{"formula": "InPS2Se2", "sg": "C2", "xc": "B1WC", "theoretical band gap [eV]": 2.88}
{"formula": "AlZnBS4", "sg": "I-4, tetragonal", "xc": "HSE06", "theoretical band gap [eV]": 4.14}
{"formula": "GaIn3P3Sb", "sg": "Cm", "xc": "r2SCAN+SOC", "volume [Å³/atom]": 26.4}
{"formula": "InS", "sg": "R-3m, rhombohedral", "case": "+3% shear strain between [11-20] and [0001]", "xc": "HSE06+D3", "lowest optical phonon at the zone centre (negative if imaginary) [cm⁻¹]": 46.62}
{"formula": "PbHfO4", "sg": "I41/a, tetragonal", "xc": "rev-vdW-DF2", "theoretical band gap [eV]": 1.19}
{"formula": "SnZrScC", "sg": "P-3m1, trigonal", "xc": "HSEsol", "remark": "without LO-TO splitting", "top optical phonon [cm-1]": 584}
{"formula": "Cu7Si", "sg": "Fm-3m, cubic", "xc": "MACE-MPA-0 (machine-learned potential)", "energy of formation [eV/atom]": -0.04}
{"formula": "HgCd5S6", "sg": "P3m1, trigonal", "xc": "r2SCAN", "lowest optical phonon at the zone centre (negative if imaginary) [cm⁻¹]": 21.17, "mean lattice thermal conductivity at 300 K [W/(m K)]": 3.522, "lattice thermal conductivity across the c axis at 300 K [W/(m K)]": 4.333, "mean lattice thermal conductivity at 300 K with a single isotope of each element [W/(m K)]": 3.633}